Computed values

Compound, Symmetry, Case, measured, Theory, Remark, Result
(11-20)-oriented ZrNbCN surface, P3m1, t_film = 6.2 Å, -, GGA-PBE, -, work function 2.94 eV
(100)-oriented Ba3Al2Si2 surface, Immm, t_film = 10.6 Å, -, GGA-PBE, -, computed band gap E_g 0.00 eV
CuAu-ordered AlGaN2, P-4m2, -, -, PBE0, -, computed band gap E_g 4.91 eV
hafnium oxide, P42/nmc, -, "HfO2 (monoclinic, P21/c): formation enthalpy = -1144.7 kJ/mol, or -3.9547 eV/atom (298 K)", LDA, doubtful: it includes the strain energy of another functional's geometry, heat of formation -3.96 eV per atom